First-principles data

SnGeSi2O8 (space group C2, no. 5); GGA-PBE; directional harmonic mean hole mass ⟨1/mh*⟩⁻¹: 3.720 mₑ; Hill shear modulus: 22.82 GPa; E_VRH: 46.66 GPa; highest Γ-point phonon frequency of the simulation cell: 1056 cm⁻¹; mixing energy relative to GeSiO4 and SnSiO4 in the C2221 structure: 1.384 meV per atom
2H-WTe2, freestanding sheet, 3-layer-thick film; r2SCAN+rVV10; directional harmonic mean hole mass ⟨1/mh*⟩⁻¹: 0.385 mₑ
Tl2O (space group R-3m, no. 166); rev-vdW-DF2 (remark: doubtful); directional harmonic mean hole mass ⟨1/mh*⟩⁻¹: 0.460 mₑ
Lu2Si4TaNbO16 (space group P-4m2, no. 115); GGA-PBEsol; directional harmonic mean hole mass ⟨1/mh*⟩⁻¹: 2.362 mₑ; Hill shear modulus: 105.1 GPa; E_VRH: 272.5 GPa; mixing energy relative to LuSi2NbO8 and LuSi2TaO8 in the I-4m2 structure: -0.002 meV per atom; Hill-averaged Poisson ratio: 0.297; speed of sound (longitudinal, polycrystalline): 7.537 km/s
Nb2CuKO6 (space group R32, no. 155); GGA-PBE; directional harmonic mean hole mass ⟨1/mh*⟩⁻¹: 3.850 mₑ
orthorhombic SiP, freestanding sheet, 1-layer-thick film; LAK; directional harmonic mean hole mass ⟨1/mh*⟩⁻¹: 1.823 mₑ
InGaAl2SiO8 (space group Cm); PBE+D3; directional harmonic mean hole mass ⟨1/mh*⟩⁻¹: 2.705 mₑ; mixing energy relative to Ga2Al2SiO8 and In2Al2SiO8 in the C2/m structure: 16.32 meV per atom
Ga3In3Se5Te (space group Cm, no. 8), freestanding sheet, 2-layer-thick film; PBE+D3(BJ); directional harmonic mean hole mass ⟨1/mh*⟩⁻¹: 3.176 mₑ